DFT results

WSnTe$_{4}$ in P3m1 by rSCAN (remark: doubtful: it includes the strain energy of another functional's geometry) → formation energy per atom 0.1 eV per atom
Al$_{2}$PAs in R3m, (11$\bar{2}$0) in-plane biaxial strain of -2.4% by GW (G₀W₀@PBE) → calculated band gap 1.7 eV